compound & symmetry & case & method & remark & result \\
\hline
BiGaF$_{6}$ & R-3 & (11-20) plane strained biaxially by -0.5% & PBE0+SOC & - & volume 16 Å³/atom \\
Pt$_{7}$Ni & Fm-3m & - & r2SCAN & - & volume 15 Å³/atom \\
Fe$_{2}$BiSbO$_{8}$ & Immm & +0.8% [100] uniaxial strain & SevenNet-0 (machine-learned potential) & - & volume 12 Å³/atom \\
W$_{3}$Ru & Immm & - & PET-MAD-S 1.6 (machine-learned potential) & without LO-TO splitting & highest phonon wavenumber at q = 0 (without LO–TO splitting) 222 cm⁻¹ \\